{"formula": "RhH(CO)2/Rh(111)", "xc": "r2SCAN+rVV10//rev-vdW-DF2", "remark": "the same calculation in rev-vdW-DF2 missed its lab check; the slab's lower magnetic state isn't used", "formation energy (against Rh(s), CH4(g), H2O(g) and H2(g)) [eV]": 2.25}
{"formula": "anti-aligned HfSe2 bilayer with a lateral offset midway between those of AbC AcB and AbC BaC stacking", "case": "under a normal load of 1 GPa, stacking sequence read from the bottom, uppercase = anion", "xc": "LDA", "remark": "not checked against measurements", "energy (enthalpy) relative to AbC AcB stacking [meV per unit cell]": 18.23, "interlayer spacing between the facing atomic planes [Å]": 2.943}
{"formula": "amorphous Si2N2O with 1.7 NH2, 3.4 OH and 3.4 NH per nm²", "case": "reaction N-H* + MoCl5 → N-MoCl4* + HCl at a full inhibitor layer of (dimethylamino)trimethylsilane (bound by SiMe3(NMe2) + H* → SiC3H9* + C2H7N; 2.5 per nm²), 1.18 nm² cell", "xc": "optB88-vdW//r2SCAN+rVV10", "remark": "not checked against measurements; its edge-sharing tetrahedra may be unusually reactive; one patch of a glass that a learned potential made; the slab has a lower form", "transition-state energy (relative to the separated reactants) [eV]": -0.01, "activation barrier (from the adsorbed state) [eV]": 0.74, "shift of the transition-state energy by the inhibitor (inhibited less uninhibited surface, each at its best site) [eV]": 0.50, "reaction energy (from the separated reactants to the separated products) [eV]": 0.28}
{"formula": "TaN/GaN/TaN stack in short circuit ((0001)-oriented wurtzite film, Ta-terminated (111) electrodes)", "case": "monodomain film 8 cation layers thick, rock-salt-type TaN strained into registry with it", "xc": "PBEsol on r2SCAN+rVV10 geometries", "remark": "not checked against measurements; an interface reacted; a band edge is near the Fermi level in r2SCAN+rVV10, so carriers may spill into the film", "out-of-plane electric field in the film (negative if it opposes the polarization) [MV/cm]": -2.6}
{"formula": "In-Ga-Zn oxide (amorphous, 3:1:2 metal atomic ratio)", "case": "O atom (bonded to 3 In and 1 Zn at 2.07 to 2.25 Å), melt-quench model no. 5, without defects", "xc": "r2SCAN with semicore states", "remark": "such values missed their lab check; a learned potential made the glass", "quadrupole coupling C_Q of ¹⁷O [MHz]": -1.80}
{"formula": "reaction Nb(CH3O)5(g) + Si2Cl6(g) + 1/2 H2(g) → NbSi2(s) + 5 HCHO(g) + 6 HCl(g)", "xc": "ωB97M-V with measured sublimation enthalpies and rev-vdW-DF2's formation energy of the solid", "remark": "this method missed its lab check", "reaction enthalpy at 298 K [eV]": 10.25}
{"formula": "cubic boron monoarsenide", "case": "aluminum interstitial defect, defects of charge +1, ignoring scattering from mobile carriers", "xc": "HSE06 (partly with r2SCAN force constants) + T-matrix and Boltzmann transport", "remark": "the same calculation in r2SCAN missed its lab check on dopants that give free carriers; rough, as its electronic state depends on the k-points; the force constants are rough", "threshold defect concentration (lowering the lattice thermal conductivity at 300 K by 10%) [cm⁻³]": 2.7e+17, "threshold defect concentration (lowering the lattice thermal conductivity at 300 K by 50%) [cm⁻³]": 2.9e+18}
{"formula": "Sc-terminated ScSi(010) with one Sc atom in the surface plane replaced by O", "case": "axes c < a < b, O relaxes off the site", "xc": "r2SCAN+rVV10 on rescaled rev-vdW-DF2 geometries", "remark": "the same calculation in rev-vdW-DF2 missed its lab check on pure metals; run without spin, though it may be magnetic; metastable, as the impurity lies lower away from the site", "substitution energy (O taken from gaseous H2O minus H2, Sc returned to solid Sc) [eV]": 1.27, "segregation energy (from the like site 4.8 Å deep, negative if this site is favored) [eV]": -1.06}
{"formula": "Si dangling bond (backed by two Si and one O) with added F near the interface of HfO2/SiO2 on Si(001)", "case": "at a depth of 0.6 Å in Si, measured from interface 1 between its upper (001) face and SiO2", "xc": "HISS", "remark": "one site in one model; the site was built around H, so may be tight; a lower structure may be missing; not checked against measurements", "binding energy (positive if bound) relative to a free F atom (charge 0 before and after) [eV]": 6.09, "binding energy (positive if bound) relative to a free F atom (Fermi level at the VBM of Si) [eV]": 5.59, "binding energy (positive if bound) relative to a free F atom (Fermi level at mid-gap of Si) [eV]": 6.09, "binding energy (positive if bound) relative to a free F atom (Fermi level at the CBM of Si) [eV]": 6.09}
{"formula": "cubic Al2Y", "sg": "Fd-3m", "case": "exchange of a host Y atom with a neighboring Y vacancy, d = 3.4 Å, Δ(x, y, z) = (-0.25, 0.25, 0.25) in fractional coordinates", "xc": "RPBE + a wind-force scattering model", "remark": "the same calculation in r2SCAN missed its lab check; its sign is often wrong in transition metals", "electron-wind coefficient K, the wind's effective charge times the resistivity (negative if pushed along the electron flow) (current along the jump) [μΩ cm]": -312}
{"formula": "CO on Si-terminated t-WSi2(112)", "case": "periodic surface cell of 1.24 square nanometres", "xc": "RPBE//rev-vdW-DF2", "remark": "not checked against measurements; at best metastable in rev-vdW-DF2; lies above a mixture of thinner and denser layers in rev-vdW-DF2", "mean adsorption energy per adsorbate (negative if bound) (3.2 per nm²) [eV]": -0.23}
{"formula": "amorphous InGaZnO4 of low density (4.75 g/cm³)", "case": "O atom (bonded to 2 In, 1 Ga and 1 Zn; 3.43 Å from the defect) at an O vacancy holding one H (charge -1; as H on metal; the missing O was bonded to 3 In; nearest metals In at 1.6 Å, In at 1.9 Å, In at 2.1 Å, Zn at 3.0 Å and Zn at 3.3 Å)", "xc": "r2SCAN", "remark": "such values missed their lab check; a learned potential made the glass; it may ionize in a larger cell; metals trap two of the electrons, and in HSE06 such forms are almost never as stable as charge +1", "quadrupole coupling C_Q of ¹⁷O [MHz]": -2.49, "field-gradient asymmetry η": 0.38}
{"formula": "the gas-phase dissociative ionization e⁻ + Mo(CO)(PH3) → Mo(CO) + PH3⁺ + 2 e⁻", "xc": "CCSD(T)//ωB97X-D3(BJ)", "remark": "not checked against measurements; some of this molecule's thresholds have a large triples correction; a ground state's spin is unsure; the neutral has a lower form", "thermochemical threshold energy at 0 K [eV]": 10.98}
{"formula": "cubic PtAl2 (platinum dialuminide)", "sg": "Fm-3m", "case": "(311) slab, outer planes as cut: Al/Pt/Al/Al at depths of 0.0/0.4/0.9/1.8 Å", "xc": "RPBE//rev-vdW-DF2", "remark": "not checked against measurements; the surface reconstructs far from this termination", "surface energy [J/m2]": 1.21}
{"formula": "wurtzite AlN with Sb on 33.3% of the cation sites", "case": "stress-free, one quasi-random Al32Sb16N48 cell, single domain", "xc": "r2SCAN", "remark": "not checked against measurements; the gap is narrow, which makes responses unsure", "elastic constant C11 [GPa]": 242, "elastic constant C12 [GPa]": 94, "elastic constant C13 [GPa]": 79, "elastic constant C33 [GPa]": 258, "elastic constant C44 [GPa]": 74}
{"formula": "elementary step CH3C(O)O* + * → CH2C(O)O* + H* on Ru(0001)", "xc": "harmonic transition-state theory on r2SCAN+rVV10//rev-vdW-DF2", "remark": "the same calculation in rev-vdW-DF2 missed its lab check on barriers", "log10 of the forward rate constant in s⁻¹ (200 °C)": 5.6, "log10 of the forward rate constant in s⁻¹ (300 °C)": 6.7, "log10 of the forward rate constant in s⁻¹ (400 °C)": 7.5, "log10 of the backward rate constant in s⁻¹ (300 °C, per site at unit coverages)": 6.2}
{"formula": "W segregated at the Σ5 (210)[001] symmetric tilt grain boundary in fcc Cu", "case": "solute coverage of one atom per 0.86 nm²", "xc": "PBEsol", "remark": "only its sign in r2SCAN was checked against measurements", "Rice-Wang change in the work of separation per solute atom (negative if embrittling) (solute left where the cleavage finds it) [eV]": 1.89}
{"formula": "one N atom replacing one O atom in a-Ga2O3", "case": "charge -1, as a nitride ion, with N bonded to Ga at 1.80 Å, Ga at 1.85 Å, Ga at 1.86 Å", "xc": "r2SCAN", "remark": "a learned potential made the glass", "highest harmonic wavenumber of the defect's atoms, with the host held [cm-1]": 778, "Bader charge of that N [e]": -1.62}
{"formula": "the gas-phase dissociative ionization e⁻ + SiH3(NMe2) → SiH3 + NMe2⁺ + 2 e⁻", "xc": "ωB97M-V//ωB97X-D3(BJ)", "remark": "not checked against measurements; a ground state's spin is unsure; the ion is taken intact, though it has a lower isomer", "thermochemical threshold energy at 0 K [eV]": 12.65}
{"formula": "amorphous Si3N4 with 4.3 NH2 and 4.3 NH per nm²", "case": "O atom (in O2; bonded to O, and to N of the surface) of reacted O2 (split into O (on N) and O (on Si)), coverage 0.86 per nm²", "xc": "PBEsol ΔSCF on r2SCAN+rVV10 geometries", "remark": "its lab check passed, but had no case like this; one small patch, and a learned potential made the glass; the surface is metastable, as it has a lower form; other products may be lower; less sure, as electrons probably drifted into a level that the hole pulls down", "core-level O 1s binding energy (from the vacuum level of the adsorbate-free surface, calibrated to one measured line) [eV]": 537.09}
{"formula": "amorphous In-Ga-Zn oxide (In:Ga:Zn = 1:3:2)", "case": "O atom (of a hydroxyl; neighbours Ga at 1.94 Å (which has 5 O), Zn at 2.00 Å (4 O); H at 0.969 Å; 0.97 Å from the defect) at interstitial H (charge -1; as a hydroxyl; nearest metals Ga at 2.4 Å, Zn at 2.5 Å, In at 3.1 Å, Ga at 3.4 Å and Zn at 3.7 Å)", "xc": "r2SCAN", "remark": "such values missed their lab check; a learned potential made the glass; it may ionize in a larger cell; metals trap two of the electrons, and in HSE06 such forms are almost never as stable as charge +1; the sign means little, as η is near 1", "quadrupole coupling C_Q of ¹⁷O [MHz]": 7.06, "field-gradient asymmetry η": 1}
{"formula": "orthorhombic Zr5Rh2In4", "sg": "Pbam", "case": "geometry optimized at the r²SCAN level, axis convention c < a < b", "xc": "LAK + Boltzmann transport with a constant mean free path", "remark": "the same calculation in r2SCAN missed its lab check; so anisotropic that a polycrystal's value can lie far from the mean", "ordinary weak-field Hall coefficient at 295 K (negative if electron-like) (field along a) [×10⁻¹⁰ m³/C]": -12.3, "ordinary weak-field Hall coefficient at 295 K (negative if electron-like) (field along b) [×10⁻¹⁰ m³/C]": -6.96, "ordinary weak-field Hall coefficient at 295 K (negative if electron-like) (field along c) [×10⁻¹⁰ m³/C]": -33.1, "ordinary weak-field Hall coefficient at 295 K (negative if electron-like) (averaged over directions) [×10⁻¹⁰ m³/C]": -17.5}
{"formula": "unsupported 8-cation-layer HfO2 (112) slab cleaved from the tetragonal P42/nmc phase", "case": "surface cell repeated 2 by 1, nothing adsorbed, indexed using cell edges of 3.6, 3.6 and 5.2 Å", "xc": "r2SCAN+rVV10", "remark": "not checked against measurements; it may have no barrier to the lower form; only metastable; the k-mesh can miss a band edge", "electron affinity (from the bulk band edge, mean of both faces) [eV]": 2.08}
{"formula": "surface reaction CCHCCHC_ads → CCHC_ads + CHC_ads over Ni(111)", "xc": "rev-vdW-DF2", "C-C distance in the transition state (breaking bond) [Å]": 2.15, "magnitude of the transition state's imaginary frequency (rigid slab) [cm-1]": 282, "net Bader charge on the adsorbate in the transition state [e]": -1.22, "zero-point correction to the forward barrier [eV]": -0.09}
{"formula": "reaction AlH2(Cp)* → AlH2* + (Cp)* on Al-terminated γ-TiAl(110)", "xc": "harmonic transition-state theory on optB88-vdW//rev-vdW-DF2", "remark": "the same calculation in rev-vdW-DF2 missed its lab check on barriers", "log10 of the backward rate constant in s⁻¹ (300 °C, per site at unit coverages)": 9.9, "log10 of the reaction probability per collision from the gas (300 °C)": 0.0}
{"formula": "ZrO2:(Lu,Nb) in the polar Pca2₁ phase, on 12.5% and 12.5% of cation sites respectively", "case": "unstressed, one Zr24Lu4Nb4O64 special quasi-random structure, single-domain, long axis labelled 1, positive 3 along the polarization relative to the fluorite parent phase", "xc": "HSE06", "remark": "not checked against measurements", "piezoelectric constant d33 [pm/V]": -2.2, "piezoelectric constant d31 [pm/V]": -9.9, "piezoelectric constant d32 [pm/V]": -2.9, "piezoelectric constant d15 [pm/V]": -6.7, "piezoelectric constant d24 [pm/V]": 8.4, "piezoelectric constant d33,f of a clamped film (along c) [pm/V]": -4.90}
{"formula": "gas-phase electron-impact dissociative ionization e + SiHClBr2 → SiHBr2⁺ + Cl + 2e", "xc": "ωB97M-V//ωB97X-D3(BJ)", "remark": "not checked against measurements", "thermochemical threshold energy at 0 K [eV]": 12.23}
{"formula": "α-cristobalite SiO2(101) with 4.9 single silanols per nm²", "case": "C atom (in C4H11O3Si; bonded to 3 H and C; one of 2 alike) of the adsorbed product of the step O-Si(OEt)3* + H2O → O-Si(OH)(OEt)2* + EtOH (earlier: Si(OEt)4 binds at O-H and loses OEt as EtOH), coverage 0.61 per nm²", "xc": "PBEsol ΔSCF on r2SCAN+rVV10 geometries", "remark": "its lab check passed, but had no case like this; the product may have lower forms", "core-level C 1s binding energy (from the vacuum level of the adsorbate-free surface, calibrated to one measured line) [eV]": 290.18}
{"formula": "4H-carborundum", "sg": "P63mc", "case": "silicon-vacancy-assisted migration of silicon-site boron, path: the lowest for long-range travel within one plane, charge -2", "xc": "r2SCAN", "remark": "a rival form or path lies close; the pair may not be bound; the supercell may bias an open shell's anisotropy; not checked against measurements", "lowest principal value of the saddle's elastic dipole less the ground state's orientation average (positive if it expands the crystal) [eV]": -11.3, "middle principal value of the saddle's elastic dipole less the ground state's orientation average (positive if it expands the crystal) [eV]": -0.5, "highest principal value of the saddle's elastic dipole less the ground state's orientation average (positive if it expands the crystal) [eV]": 10.4}
{"formula": "interstitial H near the interface of SiO2 on Si(001) under 1.5% biaxial tension", "case": "host a-SiO2, depth from interface 1: 5.5 Å, bonded neighbors: 1 O at q = +1, 1 Si at q = -1", "xc": "HSE06", "remark": "one site in one model; one charge is only metastable; this method missed its lab check; includes rebonding", "mass-weighted displacement ΔQ between the charge states (+1/0) [amu^½ Å]": 4.7}
{"formula": "Cu in place of one Si atom 4.4 Å below the Si-terminated tetragonal MoSi2(112) surface", "xc": "RPBE on rescaled rev-vdW-DF2 geometries", "remark": "the same calculation in rev-vdW-DF2 missed its lab check on pure metals", "substitution energy (Cu taken from solid Cu, Si returned to solid Si) [eV]": 1.72}
{"formula": "cubic LiIrAl2", "sg": "Fm-3m", "xc": "RPBE", "remark": "not checked against measurements", "electron-phonon coupling constant λ": 0.463, "transport electron-phonon coupling constant λ_tr": 0.460, "logarithmic average phonon energy ω_log [meV]": 16.2}